AM05 run on rhombohedral CdMgSTe (R3m), (11-20) face, 4.3 Å slab (remark: doubtful: it includes the strain energy of another functional's geometry) finished: γ_surf = 0.27 J/m2
DFT-PBEsol run on monoclinic As5Ga2In3 (C2) finished: volume = 25.8 Å3/atom
DFT-HSE06 run on orthorhombic AsMn2P (Pmn2_1), (100) face, 9.7 Å slab finished: net magnetic moment μ = 1.48 Bohr magnetons per atom
rev-vdW-DF2 run on HfZr2TaSe8 (P2/m), S substituting for Se (site 3 of 4), 1 in 16 finished: D(E) averaged from about 0.4 eV below to about 0.4 eV above E_F = 0.307 states/eV per atom